1. TaPt₂Pd [Pmmn], biaxially strained by +1.6% in the (001) plane, cell otherwise fixed: DFT (PBEsol) density of states N(E) averaged over approximately EF ± 0.2 eV 0.456 states/eV per atom, strain energy 14.60 meV atom⁻¹, average in-plane normal stress (+ tensile, − compressive) 9.242 GPa
2. marcasite-type FeSe2 [Pnnm]: rev-vdW-DF2 theoretical Eg^dir 0.830 eV
3. La₂YBiSb [Pmc2₁]: vdW-DF3-opt1 density of states N(E) averaged over approximately EF ± 0.2 eV 1.137 states/eV per atom
4. CaMgHg₂Al₂ [P3̄m1]: SevenNet-0 (machine-learned potential) lowest optical phonon frequency at Γ (imaginary shown as negative) 43.94 1/cm